DFT results

Q: What does RPBE//rev-vdW-DF2 give for the reaction Rh(cod)* → Rh(cyclo[CH2CH2CHCHCH2CHCHCH])* + H* on Rh(111) precovered with 4.0 N per nm² (1.01 nm² cell, cod: 1,5-cyclooctadiene) (remark: the barrier may be too low, as DFT didn't follow the whole path)?
A: The E<sub>a</sub> from the adsorbed reactant is 1.32 eV, the activation energy of the reverse reaction from the separately adsorbed products is 0.58 eV and the change in apparent activation energy relative to the clean surface, both measured from the gas phase is -0.36 eV.

Task: estimate the rev-vdW-DF2 result for the elementary step cyclo[C(CH<sub>2</sub>CH<sub>3</sub>)CH<sub>2</sub>CH<sub>2</sub>CH<sub>2</sub>CH<sub>2</sub>]* → cyclo[C(CH<sub>2</sub>CH<sub>3</sub>)CH<sub>2</sub>CH<sub>2</sub>CH<sub>2</sub>CH]* + H* on the Al/Ir-terminated IrAl(110) surface (remark: this method missed its lab check).
Answer: E<sub>a</sub> from the adsorbed reactant 0.49 eV

Task: estimate the optB88-vdW//rev-vdW-DF2 result for the reaction Al(N(CH3)2)I2* → AlI2* + N(CH3)2* on Al-terminated γ-TiAl(110) (remark: the same calculation in rev-vdW-DF2 missed its lab check).
Answer: E<sub>a</sub> from the adsorbed reactant 0.79 eV and transition-state level on the energy profile, with the gas-phase reactant as zero -1.84 eV

Q: What does rev-vdW-DF2 give for BH<sub>2</sub>N(CH<sub>3</sub>)<sub>2</sub>(ads) → N(CH<sub>3</sub>)<sub>2</sub>(ads) + BH<sub>2</sub>(ads) on Mo(110) (remark: this method missed its lab check)?
A: The E<sub>a</sub> from the adsorbed reactant is 1.23 eV and the transition-state level on the energy profile, with the gas-phase reactant as zero is -1.27 eV.

Q: What does rev-vdW-DF2 give for the loss of I from Al(CH<sub>3</sub>CH(CH<sub>2</sub>)CH<sub>3</sub>)2I* to form Al(CH<sub>3</sub>CH(CH<sub>2</sub>)CH<sub>3</sub>)2* + I* on the Al<sub>3</sub>Sc(111) facet with a mixed aluminum–scandium top layer (remark: this method missed its lab check; an adsorbate has partly split)?
A: The E<sub>a</sub> from the adsorbed reactant is 0.02 eV.

Q: What does optB88-vdW//rev-vdW-DF2 give for the reaction SiHI2* → SiHI* + I* on Si-terminated hexagonal MoSi2(10-11) (remark: the same calculation in rev-vdW-DF2 missed its lab check; the surface itself rearranges; an adsorbate has partly split)?
A: The E<sub>a</sub> from the adsorbed reactant is 0.10 eV.

Task: estimate the r²SCAN+rVV10//rev-vdW-DF2 result for Pt(111): cyclo[CH(CH<sub>3</sub>)CH<sub>2</sub>CH<sub>2</sub>CH<sub>2</sub>CH<sub>2</sub>]* → cyclo[C(CH<sub>3</sub>)CH<sub>2</sub>CH<sub>2</sub>CH<sub>2</sub>CH<sub>2</sub>]* + H* (remark: the same calculation in rev-vdW-DF2 missed its lab check).
Answer: E<sub>a</sub> from the adsorbed reactant 0.71 eV and transition-state level on the energy profile, with the gas-phase reactant as zero -0.26 eV

Task: estimate the optB88-vdW//rev-vdW-DF2 result for the reaction CH3CCHCCH3* → CH3CCHCCH2* + H* on Al-terminated θ-CuAl2(001) precovered with 10.9 O per nm² (1.46 nm² cell) (remark: the same calculation in rev-vdW-DF2 missed its lab check on clean surfaces' barriers; the surface itself rearranges; the layer has a lower arrangement that the search missed; the barrier may be too high, as the path starts above the reactants' lowest state; the layer rearranges into a higher form than its reference, and a lower one may exist; may include a further rebuilding of the surface).
Answer: E<sub>a</sub> from the adsorbed reactant 1.82 eV

Task: estimate the RPBE//rev-vdW-DF2 result for the reaction MoCp(NH)* → Mo(NH)* + (Cp)* on Mo/N-terminated β-Mo2N(001) (remark: the saddle has no imaginary mode on a rigid slab; close to its periodic image, so may depend on the cell's size; a much lower path may exist; DFT didn't follow the whole path).
Answer: E<sub>a</sub> from the adsorbed reactant 2.57 eV

Task: estimate the optB88-vdW//rev-vdW-DF2 result for the reaction CH2C(CH2)N* → CH2CN* + CH2* on Si-terminated NiSi2(111) (remark: the same calculation in rev-vdW-DF2 missed its lab check).
Answer: E<sub>a</sub> from the adsorbed reactant 1.89 eV

Task: estimate the RPBE//rev-vdW-DF2 result for SiH<sub>4</sub>* dissociation into SiH<sub>3</sub>* and H* on Si-terminated C54 TiSi<sub>2</sub>(111) with 8.8 Si adatoms per nm² (periodic surface cell of 1.36 square nanometres) (remark: the reactant is unbound in this method, so this means little).
Answer: E<sub>a</sub> from the adsorbed reactant 0.98 eV

Q: What does rev-vdW-DF2 give for the elementary step CH<sub>3</sub>CH<sub>2</sub>CH<sub>2</sub>CH<sub>2</sub>* → CH<sub>3</sub>CH<sub>2</sub>CH<sub>2</sub>CH* + H* on the Ru/Si-terminated (110) surface of RuSi in the CsCl structure type (remark: this method missed its lab check)?
A: The E<sub>a</sub> from the adsorbed reactant is 0.77 eV.

Q: What does RPBE//rev-vdW-DF2 give for the reaction NiCp(NO)* → Ni(NO)* + (Cp)* on Al/Ni-terminated NiAl(110)?
A: The E<sub>a</sub> from the adsorbed reactant is 1.98 eV and the transition-state level on the energy profile, with the gas-phase reactant as zero is 1.40 eV.

Q: What does RPBE//rev-vdW-DF2 give for the reaction Al(CH2CHCH2)(CH3)* → Al(CH3)* + CH2CHCH2* on Al/Co-terminated CoAl(110)?
A: The E<sub>a</sub> from the adsorbed reactant is 0.17 eV.

Q: What does rev-vdW-DF2 give for *CH<sub>3</sub>N(C)CH<sub>2</sub>CH(CH<sub>2</sub>)O → *CH<sub>3</sub>N(C)CH<sub>2</sub>CHCH<sub>2</sub> + *O over Ni(111) (remark: this method missed its lab check)?
A: The E<sub>a</sub> from the adsorbed reactant is 0.44 eV.

Task: estimate the optB88-vdW//rev-vdW-DF2 result for the elementary step Co(CH<sub>2</sub>CHCH<sub>2</sub>)(CO)* → Co(CO)* + CH<sub>2</sub>CHCH<sub>2</sub>* on CoSi<sub>2</sub>(110) with mixed Co/Si termination (remark: the same calculation in rev-vdW-DF2 missed its lab check; a much lower path may exist).
Answer: E<sub>a</sub> from the adsorbed reactant 1.37 eV